Simulation summary

LC-ωPBE-D3(BJ)/SMD//B3LYP-D4 with no outer waters and a literature proton hydration energy predicts that the reaction [Fe(C2H3N3)(H2O)5]²⁺ ⇌ [Fe(C2H2N3)(H2O)5]⁺ + H⁺ in aqueous solution (ligand, in any protonation state: 1,2,4-triazole) (remark: the same calculation in ωB97M-V/SMD missed its lab check; the method's mean absolute error on like measurements is 4.1 log units) has a pKa at 25 °C of 10.2.

ωB97M-V/SMD//B3LYP-D4 with 12 explicit outer waters gives the reaction [Cd(C3H4N2)(H2O)5]²⁺ ⇌ [Cd(C3H3N2)(H2O)5]⁺ + H⁺ in aqueous solution (ligand, in any protonation state: pyrazole) (remark: this method missed its lab check; the method's mean absolute error on like measurements is 1.6 log units) a pKa at 25 °C of 10.1 and a standard Gibbs energy of reaction at 25 °C of 57.7 kJ/mol.

PBE0-D3(BJ)/SMD//B3LYP-D4 with 12 explicit outer waters predicts that the acid dissociation [Pb(NO3)(H2O)4]⁺ ⇌ [Pb(NO3)(OH)(H2O)3] + H⁺ in water (ligand, in any protonation state: nitrate) (remark: the same calculation in ωB97M-V/SMD missed its lab check; the method's mean absolute error on like measurements is 2.2 log units) has a pKa at 25 °C of 3.4.

ωB97M-V/SMD//B3LYP-D4 with no outer waters and a literature proton hydration energy predicts that the aqueous equilibrium [Ga(NH3)3(H2O)3]³⁺ ⇌ [Ga(NH3)3(OH)(H2O)2]²⁺ + H⁺ (remark: this method missed its lab check; the method's mean absolute error on like measurements is 4.1 log units) has a pKa at 25 °C of -2.1 and a standard Gibbs energy of reaction at 25 °C of -12.1 kJ/mol.

DLPNO-CCSD(T)/CBS//B3LYP-D4 plus ωB97M-V/SMD solvation with no outer waters and a literature proton hydration energy gives the aqueous equilibrium [MoO(O2)2(OH)]⁻ ⇌ [MoO2(O2)2]²⁻ + H⁺ (ligand, in any protonation state: peroxide) (remark: the same calculation in ωB97M-V/SMD missed its lab check; the method's mean absolute error on like measurements is 4.4 log units) a pKa at 25 °C of 13.1.

ωB97M-V/SMD//B3LYP-D4 with no outer waters and a literature proton hydration energy predicts that the acid dissociation [Fe(OH)2(H2O)3] ⇌ [Fe(OH)3(H2O)]⁻ + H2O + H⁺ in aqueous solution (remark: this method missed its lab check; the method's mean absolute error on like measurements is 4.1 log units) has a pKa at 25 °C of 12.7 and a standard Gibbs energy of reaction at 25 °C of 72.6 kJ/mol.

r2SCAN-D4/SMD//B3LYP-D4 with 12 explicit outer waters gives the aqueous-phase deprotonation step [WO(C6H4O2)(OH)2(H2O)] → [WO2(C6H4O2)(OH)(H2O)]⁻ + H⁺ (ligand, in any protonation state: catecholate) (remark: the same calculation in ωB97M-V/SMD missed its lab check; the method's mean absolute error on like measurements is 2.6 log units) a pKa at 25 °C of 0.3.

ωB97M-V/C-PCM//B3LYP-D4 with no outer waters and a literature proton hydration energy predicts that the ionization equilibrium [WO2(C6H6O7)(OH)]⁻ ⇌ H⁺ + [WO2(C6H5O7)(OH)]²⁻ in water (ligand, in any protonation state: citrate) (remark: the same calculation in ωB97M-V/SMD missed its lab check) has a pKa at 25 °C of -0.9.